Task: estimate the r2SCAN+U shifted to the HSE06 gap result for Fe2O(BO3) (space group #14).
Answer: calculated absorption edge offset above Eg 0.01 eV, direct optical absorption onset E_onset at 10 μm⁻¹ 1.52 eV, 589 nm absorption coefficient due to k-conserving transitions 0.00 per μm and ideal solar cell efficiency η (thickness L = 0.5 μm, direct absorption) 25.4 %

Task: estimate the r2SCAN+rVV10 shifted to the HSE06 gap result for Rb2La2TiS6 (space group #12).
Answer: calculated absorption edge offset above Eg 0.17 eV, direct optical absorption onset E_onset at 10 μm⁻¹ 2.82 eV, 589 nm absorption coefficient due to k-conserving transitions 0.00 per μm and ideal solar cell efficiency η (thickness L = 0.5 μm, direct absorption) 8.3 %

Q: What does r2SCAN shifted to the HSE06 gap give for LaMgPH2 (space group #99)?
A: The calculated absorption edge offset above Eg is 0.22 eV, the direct optical absorption onset E_onset at 10 μm⁻¹ is 2.34 eV, the 589 nm absorption coefficient due to k-conserving transitions is 5.1 per μm and the ideal solar cell efficiency η (thickness L = 0.5 μm, direct absorption) is 21.1 %.

Task: estimate the r2SCAN+rVV10 shifted to the HSE06 gap result for Ba2NAt (space group #166).
Answer: calculated absorption edge offset above Eg 0.43 eV, direct optical absorption onset E_onset at 10 μm⁻¹ 2.95 eV, 589 nm absorption coefficient due to k-conserving transitions 0.15 per μm and ideal solar cell efficiency η (thickness L = 0.5 μm, direct absorption) 12.4 %

Task: estimate the r2SCAN+rVV10 shifted to the HSE06 gap result for Rb3Np2PuTe6 (space group P-31m).
Answer: calculated absorption edge offset above Eg 0.24 eV, direct optical absorption onset E_onset at 10 μm⁻¹ 2.31 eV, 589 nm absorption coefficient due to k-conserving transitions 0.16 per μm and ideal solar cell efficiency η (thickness L = 0.5 μm, direct absorption) 15.3 %

Q: What does r2SCAN+rVV10 shifted to the HSE06 gap give for Na2InGaTe4 (space group I-4)?
A: The calculated absorption edge offset above Eg is 0.15 eV, the direct optical absorption onset E_onset at 10 μm⁻¹ is 2.96 eV, the 589 nm absorption coefficient due to k-conserving transitions is 0.00 per μm and the ideal solar cell efficiency η (thickness L = 0.5 μm, direct absorption) is 14.4 %.

Task: estimate the r2SCAN shifted to the HSE06 gap result for CdRhF6 (space group #148).
Answer: calculated absorption edge offset above Eg 0.03 eV, direct optical absorption onset E_onset at 10 μm⁻¹ 2.37 eV, 589 nm absorption coefficient due to k-conserving transitions 0.00 per μm and ideal solar cell efficiency η (thickness L = 0.5 μm, direct absorption) 9.7 %

Q: What does r2SCAN shifted to the HSE06 gap give for Zn2AsCl (space group #122)?
A: The calculated absorption edge offset above Eg is 0.16 eV, the direct optical absorption onset E_onset at 10 μm⁻¹ is 3.39 eV, the 589 nm absorption coefficient due to k-conserving transitions is 0.00 per μm and the ideal solar cell efficiency η (thickness L = 0.5 μm, direct absorption) is 12.8 %.

Task: estimate the r2SCAN shifted to the HSE06 gap with spin–orbit coupling result for SnAt2 (space group P63mc).
Answer: calculated absorption edge offset above Eg 0.17 eV, direct optical absorption onset E_onset at 10 μm⁻¹ 1.88 eV, 589 nm absorption coefficient due to k-conserving transitions 19 per μm and ideal solar cell efficiency η (thickness L = 0.5 μm, direct absorption) 25.8 %

Q: What does r2SCAN+rVV10 shifted to the HSE06 gap give for CsCl2 (space group #139)?
A: The calculated absorption edge offset above Eg is 0.00 eV, the direct optical absorption onset E_onset at 10 μm⁻¹ is 3.23 eV, the 589 nm absorption coefficient due to k-conserving transitions is 0.00 per μm and the ideal solar cell efficiency η (thickness L = 0.5 μm, direct absorption) is 2.7 %.

Task: estimate the r2SCAN shifted to the HSE06 gap result for SrCuScTe2S (space group #63).
Answer: calculated absorption edge offset above Eg 0.52 eV, direct optical absorption onset E_onset at 10 μm⁻¹ 2.44 eV, 589 nm absorption coefficient due to k-conserving transitions 7.4 per μm and ideal solar cell efficiency η (thickness L = 0.5 μm, direct absorption) 18.3 %

Q: What does r2SCAN+rVV10 shifted to the HSE06 gap give for AgNb2PS10 (space group #15)?
A: The calculated absorption edge offset above Eg is 0.24 eV, the direct optical absorption onset E_onset at 10 μm⁻¹ is 3.12 eV, the 589 nm absorption coefficient due to k-conserving transitions is 0.00 per μm and the ideal solar cell efficiency η (thickness L = 0.5 μm, direct absorption) is 12.7 %.

Q: What does r2SCAN+U shifted to the HSE06 gap give for mullite-type BiMn2O5?
A: The calculated absorption edge offset above Eg is 0.13 eV, the direct optical absorption onset E_onset at 10 μm⁻¹ is 2.94 eV, the 589 nm absorption coefficient due to k-conserving transitions is 0.00 per μm and the ideal solar cell efficiency η (thickness L = 0.5 μm, direct absorption) is 8.7 %.

Q: What does r2SCAN+rVV10 shifted to the HSE06 gap give for C10H12N2O2 (space group P-1)?
A: The calculated absorption edge offset above Eg is 0.01 eV, the direct optical absorption onset E_onset at 10 μm⁻¹ is 3.60 eV, the 589 nm absorption coefficient due to k-conserving transitions is 0.00 per μm and the ideal solar cell efficiency η (thickness L = 0.5 μm, direct absorption) is 1.0 %.

Q: What does r2SCAN+rVV10 shifted to the HSE06 gap give for YH2Br (space group #166)?
A: The calculated absorption edge offset above Eg is 0.30 eV, the direct optical absorption onset E_onset at 10 μm⁻¹ is 2.74 eV, the 589 nm absorption coefficient due to k-conserving transitions is 0.00 per μm and the ideal solar cell efficiency η (thickness L = 0.5 μm, direct absorption) is 7.6 %.

Task: estimate the r2SCAN+rVV10 shifted to the HSE06 gap result for Ba3Nb2S9 (space group #14).
Answer: calculated absorption edge offset above Eg 0.13 eV, direct optical absorption onset E_onset at 10 μm⁻¹ 2.58 eV, 589 nm absorption coefficient due to k-conserving transitions 0.00 per μm and ideal solar cell efficiency η (thickness L = 0.5 μm, direct absorption) 14.8 %

Task: estimate the r2SCAN+U shifted to the HSE06 gap result for AlVWO6 (space group #163).
Answer: calculated absorption edge offset above Eg 0.24 eV, direct optical absorption onset E_onset at 10 μm⁻¹ 3.45 eV, 589 nm absorption coefficient due to k-conserving transitions 0.00 per μm and ideal solar cell efficiency η (thickness L = 0.5 μm, direct absorption) 5.4 %

Q: What does r2SCAN shifted to the HSE06 gap give for SnGe2O4 (space group #135)?
A: The calculated absorption edge offset above Eg is 0.08 eV, the direct optical absorption onset E_onset at 10 μm⁻¹ is 4.11 eV, the 589 nm absorption coefficient due to k-conserving transitions is 0.00 per μm and the ideal solar cell efficiency η (thickness L = 0.5 μm, direct absorption) is 7.9 %.

Q: What does r2SCAN shifted to the HSE06 gap give for Cs2CuF8 (space group #12)?
A: The calculated absorption edge offset above Eg is 0.06 eV, the direct optical absorption onset E_onset at 10 μm⁻¹ is 3.95 eV, the 589 nm absorption coefficient due to k-conserving transitions is 0.29 per μm and the ideal solar cell efficiency η (thickness L = 0.5 μm, direct absorption) is 8.3 %.

Q: What does r2SCAN+rVV10 shifted to the HSE06 gap give for Cs3Bi2ScS6 (space group #12)?
A: The calculated absorption edge offset above Eg is 0.51 eV, the direct optical absorption onset E_onset at 10 μm⁻¹ is 3.13 eV, the 589 nm absorption coefficient due to k-conserving transitions is 0.00 per μm and the ideal solar cell efficiency η (thickness L = 0.5 μm, direct absorption) is 4.4 %.

Q: What does r2SCAN shifted to the HSE06 gap give for orthorhombic Ru2Ge3?
A: The calculated absorption edge offset above Eg is 0.63 eV, the direct optical absorption onset E_onset at 10 μm⁻¹ is 1.73 eV, the 589 nm absorption coefficient due to k-conserving transitions is 51 per μm and the ideal solar cell efficiency η (thickness L = 0.5 μm, direct absorption) is 16.4 %.

Task: estimate the r2SCAN+rVV10 shifted to the HSE06 gap result for NbSeSCl2 (space group #2).
Answer: calculated absorption edge offset above Eg 0.24 eV, direct optical absorption onset E_onset at 10 μm⁻¹ 3.47 eV, 589 nm absorption coefficient due to k-conserving transitions 0.00 per μm and ideal solar cell efficiency η (thickness L = 0.5 μm, direct absorption) 10.6 %

Q: What does r2SCAN shifted to the HSE06 gap give for Y6CrGe2S14 (space group #1)?
A: The calculated absorption edge offset above Eg is 0.07 eV, the direct optical absorption onset E_onset at 10 μm⁻¹ is 4.27 eV, the 589 nm absorption coefficient due to k-conserving transitions is 1.0 per μm and the ideal solar cell efficiency η (thickness L = 0.5 μm, direct absorption) is 21.7 %.

Q: What does r2SCAN shifted to the HSE06 gap give for PrDyS3 (space group #62) (remark: 4f levels left out)?
A: The calculated absorption edge offset above Eg is 0.85 eV, the direct optical absorption onset E_onset at 10 μm⁻¹ is 3.03 eV, the 589 nm absorption coefficient due to k-conserving transitions is 0.89 per μm and the ideal solar cell efficiency η (thickness L = 0.5 μm, direct absorption) is 13.1 %.

Q: What does r2SCAN+rVV10 shifted to the HSE06 gap give for Rb2NaUSe4 (space group #10)?
A: The calculated absorption edge offset above Eg is 0.10 eV, the direct optical absorption onset E_onset at 10 μm⁻¹ is 2.53 eV, the 589 nm absorption coefficient due to k-conserving transitions is 1.6 per μm and the ideal solar cell efficiency η (thickness L = 0.5 μm, direct absorption) is 22.7 %.

Q: What does r2SCAN+rVV10 shifted to the HSE06 gap give for Nb3SBr6Cl (space group P3m1)?
A: The calculated absorption edge offset above Eg is 0.00 eV, the direct optical absorption onset E_onset at 10 μm⁻¹ is 1.84 eV, the 589 nm absorption coefficient due to k-conserving transitions is 5.2 per μm and the ideal solar cell efficiency η (thickness L = 0.5 μm, direct absorption) is 30.1 %.

Q: What does r2SCAN shifted to the HSE06 gap give for ordered W0.5Mo0.5O3 (space group #14)?
A: The calculated absorption edge offset above Eg is 0.34 eV, the direct optical absorption onset E_onset at 10 μm⁻¹ is 2.46 eV, the 589 nm absorption coefficient due to k-conserving transitions is 1.7 per μm and the ideal solar cell efficiency η (thickness L = 0.5 μm, direct absorption) is 18.7 %.

Task: estimate the r2SCAN shifted to the HSE06 gap with spin–orbit coupling result for Cs2PbI2Br2 (space group #139).
Answer: calculated absorption edge offset above Eg 0.00 eV, direct optical absorption onset E_onset at 10 μm⁻¹ 3.02 eV, 589 nm absorption coefficient due to k-conserving transitions 3.2 per μm and ideal solar cell efficiency η (thickness L = 0.5 μm, direct absorption) 26.5 %

Q: What does r2SCAN shifted to the HSE06 gap with spin–orbit coupling give for orthorhombic CsPbCl3 (space group Pnma)?
A: The calculated absorption edge offset above Eg is 0.12 eV, the direct optical absorption onset E_onset at 10 μm⁻¹ is 3.35 eV, the 589 nm absorption coefficient due to k-conserving transitions is 1.1 per μm and the ideal solar cell efficiency η (thickness L = 0.5 μm, direct absorption) is 18.9 %.

Q: What does r2SCAN+rVV10 shifted to the HSE06 gap give for ordered In0.5Ga0.5I (space group #166)?
A: The calculated absorption edge offset above Eg is 0.14 eV, the direct optical absorption onset E_onset at 10 μm⁻¹ is 2.62 eV, the 589 nm absorption coefficient due to k-conserving transitions is 3.2 per μm and the ideal solar cell efficiency η (thickness L = 0.5 μm, direct absorption) is 25.2 %.

Task: estimate the r2SCAN+rVV10 shifted to the HSE06 gap result for C14H17N3O4 (space group #2).
Answer: calculated absorption edge offset above Eg 0.04 eV, direct optical absorption onset E_onset at 10 μm⁻¹ 3.13 eV, 589 nm absorption coefficient due to k-conserving transitions 0.00 per μm and ideal solar cell efficiency η (thickness L = 0.5 μm, direct absorption) 2.7 %

Q: What does r2SCAN shifted to the HSE06 gap give for Au7P10I (space group P-62m)?
A: The calculated absorption edge offset above Eg is 0.38 eV, the direct optical absorption onset E_onset at 10 μm⁻¹ is 1.86 eV, the 589 nm absorption coefficient due to k-conserving transitions is 17 per μm and the ideal solar cell efficiency η (thickness L = 0.5 μm, direct absorption) is 24.4 %.